Computed values

In$_{17}$NbSb$_{6}$S$_{36}$ (Pm) by HSEsol => E$_{form}$ -0.57 eV/atom
TbCuSi (P6$_{3}$/mmc) by r2SCAN => E$_{form}$ -0.74 eV/atom
NaNi$_{2}$AlO$_{6}$ (P1) by r2SCAN+U+rVV10 => E$_{form}$ -1.59 eV/atom
Mg$_{2}$InTaO$_{6}$ (R3) by PBEsol => E$_{form}$ -2.56 eV/atom
Be$_{49}$C$_{17}$N$_{10}$ (Cm) by r2SCAN => E$_{form}$ -0.54 eV/atom
carbon subsulfide (C$_{3}$S$_{2}$) (Cmce) by r2SCAN+rVV10 => E$_{form}$ 0.66 eV/atom
Ca$_{2}$LaTaO$_{6}$ (R3) by r2SCAN => E$_{form}$ -3.42 eV/atom
CsHf$_{12}$Ge$_{12}$Sb$_{8}$Te$_{4}$ (Fmmm) by r2SCAN+rVV10 => E$_{form}$ -0.63 eV/atom
Ta$_{11}$Ru$_{6}$Hg$_{2}$ (I4/mmm) by PBEsol => E$_{form}$ -0.23 eV/atom
GdSI (Pmmn) by vdW-DF-cx => E$_{form}$ -1.84 eV/atom
ZnTaAsO$_{6}$ (P2/m) by r2SCAN => E$_{form}$ -2.00 eV/atom
Pd$_{2}$GaAlGe$_{4}$Ir$_{4}$Te$_{6}$ (P2$_{1}$) by r2SCAN+rVV10 => E$_{form}$ -0.46 eV/atom